Compound & System & Functional & Remark & Isotropic hyperfine parameter a for ¹¹B [MHz] & ¹¹B anisotropic hyperfine constant b (A∥ = a + 2b) [MHz] \\
\hline
cubic BN & vacancy–oxygen defect pair (V(B)–O(N)), charge -1, spin 1/2, about Cs symmetry, nucleus: B with 4 N at 1.51 to 1.59 Å, 1.51 Å from the atom with the most spin & HSE06 & in a test radical the isotropic part was over 25% off the all-electron value & -18.6 & 2.63 \\